* Zr2IrNiGe4 (Pm), -1.5% uniaxial strain along [001]: PBEsol electronic density of states near the Fermi level (within about 0.2 eV) 0.358 states/eV per atom, strain energy 1.619 meV per atom, uniaxial stress (+ tensile, − compressive) -2.049 GPa
* Sb<sub>2</sub>Zn (P-3m1), constrained to the CdSb<sub>2</sub> lattice: TM electronic density of states near the Fermi level (within about 0.2 eV) 0.419 states/eV per atom, average Fermi velocity 8.995 10⁵ m/s
* NbPtCo2 (Amm2): LDA electronic density of states near the Fermi level (within about 0.2 eV) 0.763 states/eV per atom, electron spin polarization in an energy window around E<sub>F</sub> -11.42 %, max. atomic spin moment m<sub>s</sub> 0.447 μB
* MoSe<sub>4</sub>Ta<sub>2</sub> (C2/m): PBEsol electronic density of states near the Fermi level (within about 0.2 eV) 0.538 states/eV per atom
* EuZnSbF (P4/nmm), +0.75% shear strain between [001] and [100]: v2-sregTM electronic density of states near the Fermi level (within about 0.2 eV) 2.134 states/eV per atom, electron spin polarization in an energy window around E<sub>F</sub> 98.85 %, max. atomic spin moment m<sub>s</sub> 6.554 μB
* BCoMgMn<sub>2</sub> (P4/mmm): BEEF-vdW electronic density of states near the Fermi level (within about 0.2 eV) 0.549 states/eV per atom, electron spin polarization in an energy window around E<sub>F</sub> -71.79 %, max. atomic spin moment m<sub>s</sub> 2.750 μB
* Nb, +5.4% shear, axes [110] and [001]: LDA electronic density of states near the Fermi level (within about 0.2 eV) 1.465 states/eV per atom, average Fermi velocity 5.744 10⁵ m/s
* BaZrAs2 (P63/mmc): BLYP electronic density of states near the Fermi level (within about 0.2 eV) 0.181 states/eV per atom